First-principles data

PBE gives CdZn3Se2STe [Cmm2] a mean bond length at the S site for 4-fold coordination of 2.444 Å.